Formula; Space group; Theory; E_form [eV per atom]
Al2Cu3Pt4; P-3m1, No. 164; DFT (r2SCAN); -0.6
NbRhO4; Cmmm, No. 65; DFT (r2SCAN); -2.0
Mn4As3; C2/m, No. 12; DFT (r2SCAN); -0.4
Sc4GeTeSe2; P2/m; DFT (r2SCAN); -1.5
Na2Sb(SO4)F3; Cmce; DFT (r2SCAN); -2.2
RbAgCmTe3; Cmcm, No. 63; r2SCAN+rVV10; -1.0
Ti3Nb2Pd; P4/mmm; DFT (r2SCAN); -0.2
In3CuCa2; Cm, No. 8; DFT (r2SCAN); -0.5
PdLa2O5; I4/m, No. 87; DFT (r2SCAN); -2.5
KGeWO5; C2/c, No. 15; r2SCAN+U; -2.1
BiTi3; Pm-3n, No. 223; DFT (r2SCAN); -0.2
PtNi2Ge; I4/mcm, No. 140; DFT (r2SCAN); -0.3
ULiI4Cl2; C2, No. 5; r2SCAN+rVV10; -1.4
Cm2Cu2I; P-6m2; r2SCAN+rVV10; -0.6
ScZr6In; P4/mmm; DFT (r2SCAN); -0.1
TaMgF6; C2/m, No. 12; DFT (r2SCAN); -3.5
In2Ca6NSe; Fm-3m, No. 225; r2SCAN+rVV10; -1.0
Ta2CaRb2O7; I4/mmm, No. 139; DFT (r2SCAN); -2.9
Tl4Ce3S8; R-3m; r2SCAN+rVV10; -1.3
Y2Ni3AgSn4; P-4m2; DFT (r2SCAN); -0.4
BaSn3I8; R-3m; r2SCAN+rVV10; -0.9
W2AgErO8; C2/m, No. 12; DFT (r2SCAN); -2.5
GaLiSiF6; P312, No. 149; DFT (r2SCAN); -3.0
Zn5FeTi6; Immm, No. 71; DFT (r2SCAN); -0.2